Calculated properties

monoclinic Ca₄IrCu [#15], (001) facet, t_film = 10.6 Å by PET-OMAD-S (machine-learned potential) -> surface energy 0.68 J m⁻²
monoclinic AuSn₃Sb [#14], (010) facet, t_film = 6.7 Å by HSE06 (remark: doubtful: it includes the strain energy of another functional's geometry) -> surface energy 0.33 J m⁻²
tetragonal SrNi₂Ge₂ [#139], (101) facet, t_film = 3.8 Å by r2SCAN+rVV10 -> surface energy 1.23 J m⁻²
Zr2Ni2In [Cmmm], (100) surface, 7.8 Å film by r2SCAN+rVV10 -> surface energy 2.19 J m⁻²
tetragonal Ti₂Fe [#139], (100) facet, t_film = 8.9 Å by EAM (force field) -> surface energy 1.84 J m⁻²
rhombohedral YNi₄GaAl₂ [#166], (112̄0) facet, t_film = 6.0 Å by HISS (remark: doubtful: it includes the strain energy of another functional's geometry) -> surface energy 1.73 J m⁻²
tetragonal MnRh₅In₄ [#123], (110) facet, t_film = 8.9 Å by PET-OMat-S (machine-learned potential) -> surface energy 1.15 J m⁻²
orthorhombic Au₃Ag₂In [#59], (100) facet, t_film = 7.2 Å by HSE06 (remark: doubtful: it includes the strain energy of another functional's geometry) -> surface energy 0.71 J m⁻²
tetragonal SrRhSn [#129], (100) facet, t_film = 9.0 Å by HSE06 (remark: doubtful: it includes the strain energy of another functional's geometry) -> surface energy 0.68 J m⁻²
orthorhombic Ag₂CdGeSe₂Te₂ [#42], (110) facet, t_film = 15.3 Å by r2SCAN -> surface energy 0.33 J m⁻²
BaCaZn [P4/mmm], (110) surface, 5.5 Å film by PET-OMAD-S (machine-learned potential) -> surface energy 0.34 J m⁻²
tetragonal RuPt₄Pd₃ [#139], (100) facet, t_film = 5.8 Å by HSE06 (remark: doubtful: it includes the strain energy of another functional's geometry) -> surface energy 2.03 J m⁻²